Calculated properties

[HSE06 hybrid DFT] beta-Si3N4, H(i)–H(i) pair, charge-state-specific ground-state geometry (remark: the pair may not be bound; not checked against measurements): relaxation volume (charge state +2, electron reservoir at the VBM) = 4.7 Å³, V_rel (q = +2, E_F = CBM) = 9.1 Å³, linear strain dependence of the formation energy under in-plane biaxial tension on (001), defect charge +2, Fermi level pinned at the valence band edge = -164 meV/%, dE_f/dε (uniaxial stress ∥ [100], tensile ε > 0, q = +2, E_F = E_VBM) = -47 meV/%
[GGA-PBEsol] diamond (C), Ag(i) center, in the lowest-energy configuration along its migration path (remark: the same calculation in r2SCAN missed its lab check): relaxation volume (charge state +1, electron reservoir at the VBM) = 23.6 Å³, V_rel (q = +1, E_F = CBM) = 24.4 Å³
[r2SCAN meta-GGA] TaN in P-6m2, He trapped at a vacancy of N, He next to 2 N and 4 Ta (remark: rough, from a coarse k-mesh): relaxation volume ΔV_rel = 2.6 Å³
[HSEsol] ZrSiO4 in I41/amd, Y on Zr's site, in its lowest form at each charge (remark: not checked against measurements): relaxation volume of the defect with charge 0 = 8.9 Å³
[DD-r2SCAN] 4H-SiC in P63mc, Ca on Si's site, in its lowest form at each charge (remark: the spin is unsure; not checked against measurements): relaxation volume of the defect with charge 0 = 13.5 Å³, dE_f/dε for biaxial strain in the (001) plane, tension positive, q = 0 = -393 meV/%, strain derivative of the defect formation energy under uniaxial tension along [100], charge state 0 = -157 meV/%
[r2SCAN meta-GGA] NiSi in Pnma, Cu(Si) center: defect relaxation volume (192-site supercell) = -0.7 Å³, d_min(defect–Ni) = 2.40 Å, off-centre displacement of the Cu defect atom from its site = 0.07 Å, Bader charge on the Cu point-defect atom = 0.05 e
[r2SCAN meta-GGA] GaN, O(i) center, charge-state-specific ground-state geometry (remark: not checked against measurements): relaxation volume of the defect with charge 0 = 10.6 Å³, dE_f/dε for biaxial strain in the (001) plane, tension positive, q = 0 = -108 meV/%, dE_f/dε for uniaxial stress ∥ [100] (ε > 0 in tension, q = 0, min. over orientations) = -55 meV/%, dE_f/dε for uniaxial stress ∥ [100] (ε > 0 in tension, q = 0, max. over orientations) = 0 meV/%
[r2SCAN meta-GGA] Mo3Si in Pm-3n, P(Si) center: defect relaxation volume (216-site supercell) = -1.3 Å³, d_min(defect–Mo) = 2.72 Å, Bader charge on the P point-defect atom = -1.13 e
[r2SCAN meta-GGA] NiSi2 in Fm-3m, C(Si) center (remark: the real crystal may never be dilute in its defects): defect relaxation volume (192-site supercell) = -7.9 Å³, d_min(defect–Ni) = 2.32 Å, Bader charge on the C point-defect atom = -0.69 e
[HSE06 hybrid DFT] Si, As(Si)–Cl(i) pair, charge-state-specific ground-state geometry (remark: the pair may not be bound): relaxation volume (charge state +2, electron reservoir at the VBM) = 23.1 Å³, V_rel (q = +2, E_F = CBM) = 17.4 Å³, (dE_f/dε_∥)_min over orientations, (001) biaxial strain, tension positive, q = +2, E_F = E_VBM = -178 meV/%, maximum dE_f/dε over defect orientations for biaxial tensile strain in the (001) plane, q = +2, E_F at the VBM = -176 meV/%, rate of change of the formation energy with uniaxial-stress tensile strain along [110], q = +2, Fermi energy at the valence band edge, lowest value over orientations = -160 meV/%, upper limit over orientations of the formation energy vs. tensile strain slope, uniaxial stress along [110], charge +2, Fermi energy at the valence band edge = -4 meV/%
[r2SCAN meta-GGA] rhombohedral perovskite AlLaO3, H(i)–H(i) pair, charge-state-specific ground-state geometry (remark: rough, as the host's stress is far from linear; not checked against measurements): relaxation volume (charge state +2, electron reservoir at the VBM) = 8.2 Å³, V_rel (q = +2, E_F = CBM) = 6.3 Å³, linear strain dependence of the formation energy under in-plane biaxial tension on (001), defect charge +2, Fermi level pinned at the valence band edge = -167 meV/%, rate of change of the formation energy with uniaxial-stress tensile strain along [100], q = +2, Fermi energy at the valence band edge, lowest value over orientations = -100 meV/%, upper limit over orientations of the formation energy vs. tensile strain slope, uniaxial stress along [100], charge +2, Fermi energy at the valence band edge = 68 meV/%
[DD-r2SCAN] AlN, Li(Al)–V(N) pair, charge-state-specific ground-state geometry (remark: not checked against measurements): relaxation volume (charge state +1, electron reservoir at the VBM) = 8.0 Å³, V_rel (q = +1, E_F = CBM) = 15.0 Å³, linear strain dependence of the formation energy under in-plane biaxial tension on (001), defect charge +1, Fermi level pinned at the valence band edge = -117 meV/%, rate of change of the formation energy with uniaxial-stress tensile strain along [100], q = +1, Fermi energy at the valence band edge, lowest value over orientations = -53 meV/%, upper limit over orientations of the formation energy vs. tensile strain slope, uniaxial stress along [100], charge +1, Fermi energy at the valence band edge = -36 meV/%
[GGA-PBEsol] L12 Al3Sc in Pm-3m, Cd on Al's site (remark: not checked against measurements): relaxation volume ΔV_rel = 5.0 Å³, (dE_f/dε_∥)_min over orientations, (001) biaxial strain, tension positive = -55 meV/%, upper bound over defect orientations of the formation energy change per unit tensile biaxial strain in the (001) plane = -40 meV/%, strain sensitivity of the defect formation energy under [100] uniaxial tensile stress, signed minimum over orientations = -23 meV/%, strain sensitivity of the defect formation energy under [100] uniaxial tensile stress, signed maximum over orientations = -10 meV/%
[r2SCAN meta-GGA] Zr3Al in Pm-3m, interstitial N: defect relaxation volume (216-site supercell) = 7.6 Å³, d_min(defect–Zr) = 2.23 Å
[DD-r2SCAN] ordered Hf0.5Zr0.5O2 in Pc, Ga(Hf)–V(O) pair, atomically ordered alloy, global-minimum geometry for each charge state q (remark: not checked against measurements): relaxation volume (charge state +2, electron reservoir at the VBM) = -2.9 Å³, V_rel (q = +2, E_F = CBM) = 1.4 Å³
[r2SCAN meta-GGA] monoclinic Ga2O3, C(O)–H(i) pair, charge-state-specific ground-state geometry (remark: not checked against measurements): relaxation volume (charge state -1, electron reservoir at the VBM) = 8.6 Å³, V_rel (q = -1, E_F = CBM) = 1.4 Å³, linear strain dependence of the formation energy under in-plane biaxial tension on (001), defect charge -1, Fermi level pinned at the valence band edge = -122 meV/%, dE_f/dε (uniaxial stress ∥ [100], tensile ε > 0, q = -1, E_F = E_VBM) = -43 meV/%